First-principles data

[ωB97M-V//ωB97X-D3(BJ)] gas-phase dissociation tBuBr⁺ (in loosely held pieces) → CH3CBrCH3 + CH3⁺, parent molecule: tert-butyl bromide (remark: not checked against measurements): energy of dissociation at 0 K = 4.10 eV
[ωB97M-V//ωB97X-D3(BJ)] gas-phase dissociation CuCl(py)⁺ → Cu(py)⁺ + Cl, py: pyridine (remark: not checked against measurements; the double hybrid and the other functionals disagree): energy of dissociation at 0 K = 1.92 eV
[ωB97M-V//ωB97X-D3(BJ)] gas-phase dissociation CuCl(PMe3)⁻ → Cu(PMe3) + Cl⁻ (remark: not checked against measurements; the ion is at best metastable; a dipole-bound anion wouldn't show in this basis): energy of dissociation at 0 K = 1.04 eV
[ωB97M-V//ωB97X-D3(BJ)] gas-phase dissociation NbEtCl4⁺ → NbEtCl3 + Cl⁺ (remark: not checked against measurements): energy of dissociation at 0 K = 7.32 eV
[ωB97M-V//ωB97X-D3(BJ)] removal of a neutral CO fragment from Co(CO)(NO)(PH₃)⁺ in vacuum to leave Co(NO)(PH₃)⁺ (remark: not checked against measurements; unsure, as CCSD(T) disagrees; spin-contaminated; a ground state's spin is unsure): energy of dissociation at 0 K = 0.98 eV
[ωB97M-V//ωB97X-D3(BJ)] TaCl₃I⁺ → TaCl₂I⁺ + Cl (gas phase) (remark: not checked against measurements): energy of dissociation at 0 K = 4.70 eV
[ωB97M-V//ωB97X-D3(BJ)] gas-phase dissociation GeCpCl3⁻ → GeCl3 + Cp⁻ (remark: not checked against measurements): energy of dissociation at 0 K = 2.21 eV
[ωB97M-V//ωB97X-D3(BJ)] gas-phase unimolecular decomposition of the SiFBrI₂ cation to SiFI₂ + Br⁺ (remark: not checked against measurements): energy of dissociation at 0 K = 5.94 eV
[ωB97M-V//ωB97X-D3(BJ)] gas-phase dissociation SnMeI2⁺ → SnMeI⁺ + I (remark: not checked against measurements): energy of dissociation at 0 K = 2.33 eV
[ωB97M-V//ωB97X-D3(BJ)] gas-phase dissociation CrO2HEt⁻ (rearranged) → CrO2Et⁻ (rearranged) + H (remark: not checked against measurements; unsure, as CCSD(T) disagrees; the double hybrid and the other functionals disagree): energy of dissociation at 0 K = 2.41 eV
[ωB97M-V//ωB97X-D3(BJ)] removal of a neutral C₂H₄ fragment from CuCl(C₂H₄)⁺ in vacuum to leave CuCl⁺ (remark: not checked against measurements; unsure, as CCSD(T) disagrees; the double hybrid and the other functionals disagree): energy of dissociation at 0 K = 2.17 eV
[ωB97M-V//ωB97X-D3(BJ)] reaction AuS⁺(g) → Au⁺(g) + S(g) (remark: not checked against measurements; includes a large, rough spin-orbit shift): energy of dissociation at 0 K = 2.68 eV
[ωB97M-V//ωB97X-D3(BJ)] the gas-phase dissociation Ru(allyl)2(CO)2⁺ → Ru(allyl)(CO)2 + allyl⁺ (remark: not checked against measurements): energy of dissociation at 0 K = 2.88 eV
[ωB97M-V//ωB97X-D3(BJ)] gas-phase dissociation Bi(NMe2)2⁺ → Bi(NMe2) + NMe2⁺ (remark: not checked against measurements; a ground state's spin is unsure; the ion is taken intact, though it has a lower isomer): energy of dissociation at 0 K = 4.04 eV
[ωB97M-V//ωB97X-D3(BJ)] gas-phase dissociation GeMeF⁻ → GeMe + F⁻ (remark: not checked against measurements): energy of dissociation at 0 K = 2.70 eV
[ωB97M-V//ωB97X-D3(BJ)] gas-phase dissociation Zn(OiPr)⁺ → Zn⁺ + OiPr (remark: not checked against measurements; the ion is at best metastable): energy of dissociation at 0 K = 2.56 eV